PBEsol gives Nb2PtNi in I4/mmm a formation energy of -0.43 eV atom⁻¹.